{"formula": "sphalerite (ZnS)", "case": "Zr_Zn", "xc": "DD-RSH-CAM", "minimum Zr–S interatomic distance in charge state +2 [angstrom]": 2.41, "magnitude of the Zr displacement from its lattice site for defect charge +2 [angstrom]": 0.08, "minimum Zr–S interatomic distance in charge state +1 [angstrom]": 2.46, "magnitude of the Zr displacement from its lattice site for defect charge +1 [angstrom]": 0.06, "minimum Zr–S interatomic distance in charge state 0 [angstrom]": 2.49, "magnitude of the Zr displacement from its lattice site for defect charge 0 [angstrom]": 0.00}